Computed values

loss of one H atom from adsorbed COH to the Mo(111) surface, leaving CO* and H* | harmonic transition-state theory on RPBE//rev-vdW-DF2 | log10(kf/s⁻¹) at 200 °C: 10.6 | log10(kf/s⁻¹) at 300 °C: 11.1 | log10(kf/s⁻¹) at 400 °C: 11.4 | log10 kb (s⁻¹ per site, unit coverages) at 300 °C: 0.7
the reaction CCHCH(O)CHCHC* → CCHCHC(O)CHC* + H* on Ru(10-15) | harmonic transition-state theory on optB88-vdW//rev-vdW-DF2 (remark: the same calculation in rev-vdW-DF2 missed its lab check on barriers) | log10(kf/s⁻¹) at 200 °C: 4.4 | log10(kf/s⁻¹) at 300 °C: 6.0 | log10(kf/s⁻¹) at 400 °C: 7.2 | log10 kb (s⁻¹ per site, unit coverages) at 300 °C: -1.4